Simulation summary

α-quartz GeO2 [P3121], vacancy of O next to a vacancy of O, charge +1, spin 1/2, about C1 symmetry, nucleus: Ge with 2 O at 1.78 Å and 1 Ge at 2.56 Å, with the most spin; HSE06 hybrid DFT (remark: this charge is never the stable one); quadrupole coupling eQVzz/h of ⁷³Ge: 32.5 MHz; field-gradient asymmetry η: 0.81; net spin on the atom (in its Voronoi cell): 0.503 electrons; net s spin on the atom (in its PAW sphere): 0.116 electrons; net p spin on the atom (in its PAW sphere): 0.178 electrons; net d spin on the atom (in its PAW sphere): 0.003 electrons